First-principles data

Compound, System, Theory, Remark, Result
gas-phase reaction Si(SH)4 → Si(SH)3 + SH, -, a collision-limit estimate on ωB97M(2)//PBE0-D3(BJ), not checked against measurements, upper bound on log10(k∞/s⁻¹) at 200 °C -22.0; upper bound on log10(k∞/s⁻¹) at 300 °C -15.0; upper bound on log10(k∞/s⁻¹) at 400 °C -10.1
pristine Ru(0001), "tetrakis(dimethylamido)hafnium adsorbed on a full inhibitor layer of benzotriazole (bound by benzotriazole → C6H5N3*; 1.9 per nm²), less one molecule per cell,, simulation cell cross-section 1.57 nm²", r2SCAN+rVV10, -, "closest Hf···Ru contact, Hf of the molecule to Ru of the surface 3.11 Å; closest N···Ru contact, N of the molecule to Ru of the surface 2.19 Å; precursor Hf height above the top non-hydrogen atom of the undisturbed layer 0.6 Å; net charge of the adsorbed molecule by Bader charge analysis 0.10 e"
unsupported 2-cation-layer Hf0.5Zr0.5O2 (001) slab cleaved from the monoclinic P21/c phase, "alternately stacked hafnium and zirconium planes, uncoated", r2SCAN+rVV10, not checked against measurements, E(parent bulk) − E(monoclinic P21/c bulk) 0.4 meV per cation
(101) surface of α-cristobalite SiO2 with 4.9 Q³ silanols/nm², "band of the Si-O stretch of O bonded to Hf and Si (mixed with the Hf-O stretch of O bonded to Hf and Si; motion of the slab's own bonds; one mode per cell) at the reacting site after the step O-H* + HfCp(NMe2)3 → O-Hf(C5H5)(NMe2)2* + HNMe2, supercell cross-section 1.6 nm²", GGA-PBEsol, such values missed their lab check in r2SCAN+rVV10; the product may have lower forms, harmonic wavenumber 1018 cm^-1
reaction SnH(SiH3)(g) + e⁻ → SnH⁺(g) + SiH3⁻(g) + e⁻, -, ωB97M-V//ωB97X-D3(BJ), not checked against measurements, thermodynamic threshold (T = 0 K) 8.01 eV
a-GaZnO (Ga:Zn = 2:1), "O atom (bonded to 2 Ga and 2 Zn at 1.96 to 2.13 Å), sample 2, generated by quenching, no defect introduced", r2SCAN with semicore states, such values missed their lab check; a learned potential made the glass, NQCC C_Q for ¹⁷O -2.93 MHz
V_O near the a-Al2O3/a-SiO2 interface, "interface 1, depth 4.4 Å into a-Al2O3, 3 aluminum neighbors", HSE, one site in one model; this method missed its lab check, "isotropic Al-27 hyperfine coupling constant of the atom with the largest spin density, charge state -1 428.8 MHz"
the gas-phase dissociative electron attachment e⁻ + MoO2(OEt) → MoO(OEt)⁻ + O, -, B2GP-PLYP-D3(BJ)//ωB97X-D3(BJ), not checked against measurements, thermodynamic threshold (T = 0 K) 5.65 eV